First-principles data

G0W0+BSE gives hexagonal YHBrI (space group P6<sub>3</sub>mc) (at 1 GPa) an index of refraction n at a wavelength of 589 nm accounting for electron-hole attraction of 2.309.
HSE06+BSE predicts that orthorhombic Mg<sub>3</sub>CaO<sub>4</sub> (space group Pmmm) has an index of refraction n at a wavelength of 589 nm accounting for electron-hole attraction of 1.839.
HSE06+BSE predicts that rhombohedral RbKBaSrI<sub>6</sub> (space group R3) has an index of refraction n at a wavelength of 589 nm accounting for electron-hole attraction of 1.993.
HSE06+BSE predicts that rhombohedral YAlO<sub>3</sub> (space group R-3c) (-1.2% biaxial strain in the (0001) plane) has an index of refraction n at a wavelength of 589 nm accounting for electron-hole attraction of 2.080. When unstrained YAlO3 (Pnma) is measured, the refractive index is 1.95 (single crystal, at 370 nm, Ce-activated).
G0W0+BSE predicts that tetragonal SrCaO<sub>2</sub> (space group I4<sub>1</sub>/amd) has an index of refraction n at a wavelength of 589 nm accounting for electron-hole attraction of 1.905.
G0W0+BSE gives monoclinic LaYO<sub>3</sub> (space group P2<sub>1</sub>/m) an index of refraction n at a wavelength of 589 nm accounting for electron-hole attraction of 1.992.
HSE06+BSE gives rhombohedral Ba<sub>3</sub>Ta<sub>2</sub>O<sub>8</sub> (space group R-3m) an index of refraction n at a wavelength of 589 nm accounting for electron-hole attraction of 1.965.
HSE06+BSE predicts that monoclinic ScAlN<sub>2</sub> (space group C2/m) has an index of refraction n at a wavelength of 589 nm accounting for electron-hole attraction of 2.851.
HSE06+BSE predicts that MgInGaO4 (space group R3m) (-2% biaxial strain in the (0001) plane) has an index of refraction n at a wavelength of 589 nm accounting for electron-hole attraction of 1.955.